First-principles data

## W₅Ge₃ (space group I4/mcm, No. 140)
DFT-r2SCAN results
B0: 256 GPa

## ZrCo₂NiB₂ (space group Cmmm, No. 65)
DFT-r2SCAN results
B0: 255 GPa